DFT results

[GGA-PBEsol] monoclinic V₆B₃C (C2/m): longitudinal sound speed in the polycrystalline material = 8.758 km/s, speed of sound (shear waves, polycrystal) = 4.936 km/s, θD^el = 756.4 K
[r²SCAN] cubic NaAg₃ZrS₄ (P4̄3m): longitudinal sound speed in the polycrystalline material = 3.563 km/s